First-principles data

When neutral interstitial Al in La<sub>2</sub>Rh<sub>4</sub>AlGe<sub>3</sub> [P-4m2, tetragonal] (30-atom cell, from the pure elements) is calculated with vdW-DF-cx (remark: doubtful: it includes the strain energy of another functional's geometry), the formation enthalpy is 1.7 eV.
When the (100) surface of Mg<sub>2</sub>Zn<sub>3</sub>S<sub>4</sub>Se [I-4m2, tetragonal] (3.9 Å film) is calculated with DFT-r2SCAN, the ionization potential (IP) is 6.4 eV.
We ran DFT-HSE06 on the (010) surface of Ba2Se3 [Cmc21] (13.2 Å film) (remark: doubtful: it includes the strain energy of another functional's geometry) and found that its specific surface energy is 0.3 J/m^2.
When the (311) surface of Li2O [Fm-3m] (5.5 Å film) is calculated with r2SCAN+D3(BJ)-ATM, the calculated E<sub>g</sub> (direct) is 2.784 eV.